Compound & Space group & System & Method & Remark & Result & measured \\
\hline
AlF$_{4}$ & I4$_{1}$/amd, #141 & - & G0W0 with the Bethe-Salpeter equation (from r2SCAN) & - & theoretical optical band gap (G0W0-BSE) 3.64 eV; lowest direct excitonic transition energy from G₀W₀ and the Bethe–Salpeter equation 3.66 eV; theoretical binding energy of the exciton associated with the optical gap 7.63 eV & - \\
HfSc$_{6}$Se$_{8}$ & Fm$\bar{3}$m, #225 & - & r²SCAN & - & ρ$_{calc}$ 5.62 g cm⁻³; formation energy with respect to competing phases 52 meV atom⁻¹; cohesive energy per atom 5.18 eV/atom; density of states at the Fermi energy 0.56 per eV per atom & - \\
yttria & R$\bar{3}$c, #167 & - & HSE & - & theoretical band gap E$_{g}$ 6.10 eV & Y2O3 (Ia-3): band gap 5.6 eV (approximate value) \\
AcSCl & R-3m & - & HSE & - & theoretical minimum direct band gap 4.35 eV; theoretical fundamental gap including spin–orbit effects 4.33 eV & - \\
AlInPd$_{4}$(120) surface & Pmn2$_{1}$, #31 & - & RPBE & on (120), C next to Pd, O to Al and In & RPBE dissociative adsorption energy of CO$_{2}$ (adjacent fragments) 0.03 eV & - \\
Pt$_{2}$NiTh$_{3}$ & Cmcm, #63 & - & r²SCAN & - & shear modulus G 25 GPa; modulus of elasticity 70 GPa & - \\
Li2O & Fm-3m & - & r²SCAN & - & optical dielectric constant entering the Fröhlich polaron model 2.74; static dielectric constant used in the polaron calculation 7.0; mean longitudinal optical phonon energy ħω_LO 91 meV & - \\
AuPt$_{7}$Cu$_{6}$Ca$_{2}$O$_{24}$ & P$\bar{1}$, #2 & - & r2SCAN+U & - & ρ$_{calc}$ 9.44 g cm⁻³; formation energy with respect to competing phases 43 meV atom⁻¹; density of states at the Fermi energy 0.28 per eV per atom & - \\
MoTaTi(01$\bar{1}$2) surface & P3m1, #156 & - & r²SCAN & - & surface energy per unit area 2.64 J m-2 & - \\
SnBiI$_{5}$ & C2/m, #12 & - & r2SCAN+rVV10 & - & mean atomic volume 42.2 Å^3/atom & - \\
Au$_{2}$MgP$_{2}$S$_{6}$ & C2/m, #12 & - & r2SCANh & - & theoretical minimum direct band gap 2.84 eV; ρ$_{calc}$ 4.26 g cm⁻³; formation energy with respect to competing phases 48 meV atom⁻¹ & - \\
B2 TcTi(110) surface & - & - & r²SCAN & - & electron work function 4.55 eV & - \\
Rb2Mo3Tc3Sb3Se3 & Pm & no spin & r2SCAN+rVV10 & - & ρ$_{calc}$ 6.34 g cm⁻³; cohesive energy per atom 4.50 eV/atom & - \\
PbCdMo$_{4}$B$_{4}$ & I$\bar{4}$2m, #121 & - & r²SCAN & - & magnetic moment 0.00 μ_B/atom & - \\
Al$_{31}$ZnAs$_{31}$Po & R3m, #160 & - & GGA-PBEsol & - & shear modulus G 38 GPa; modulus of elasticity 97 GPa & - \\
ZnRh$_{2}$Co & P4/mmm, #123 & - & r²SCAN & - & magnetic moment 0.93 μ_B/atom & - \\
SmZr2N3 & C2/m & - & r²SCAN & - & shear modulus G 149 GPa; modulus of elasticity 365 GPa & - \\
Zr$_{5}$Ge$_{3}$O$_{16}$ & P$\bar{4}$, #81 & - & GGA-PBEsol & - & mean atomic volume 10.6 Å^3/atom & - \\
In2SiO5 & C2/c & - & r2SCAN+rVV10 & - & ρ$_{calc}$ 5.67 g cm⁻³; formation energy with respect to competing phases 19 meV atom⁻¹; cohesive energy per atom 5.38 eV/atom & - \\
Zn$_{2}$BeSi$_{3}$As$_{6}$ & Pna2$_{1}$, #33 & - & r²SCAN & - & mean atomic volume 20.6 Å^3/atom & - \\
Mn$_{2}$GeO$_{6}$ & Cmmm, #65 & - & r²SCAN & - & mean atomic volume 9.2 Å^3/atom & - \\
Al$_{8}$ZrC$_{7}$ & R$\bar{3}$m, #166 & - & r²SCAN & - & ρ$_{calc}$ 3.48 g cm⁻³; formation energy with respect to competing phases 11 meV atom⁻¹; cohesive energy per atom 5.80 eV/atom & - \\
ZnLi$_{6}$GeSi$_{2}$Te$_{2}$Se$_{8}$ & C2, #5 & - & r2SCAN+rVV10 & - & formation energy -0.89 eV/atom & - \\
Pd$_{3}$SiTe$_{5}$(0001) surface & P31m, #157 & - & r²SCAN & on the first side of (0001), S next to Si, H to Te & kinetic barrier to dissociation of surface-bound H$_{2}$S with the r2SCAN meta-GGA 0.26 eV; E$_{TS}$(H$_{2}$S dissociation, r²SCAN) -0.17 eV; DFT-r2SCAN energy of side-by-side H$_{2}$S dissociation products -0.47 eV & - \\